Simulation summary

crystal  space group  method  result
VYRbBr6  P-31c  r2SCAN+U+rVV10  energy above hull 36 meV/atom; density 3.68 g/cm³
CuNi3  R-3m  r²SCAN  elastic constant (C11) 357 GPa; elastic constant (C12) 138 GPa; elastic constant (C13) 117 GPa; elastic constant (C33) 374 GPa; elastic constant (C44) 76.9 GPa; elastic constant (C14) 36.0 GPa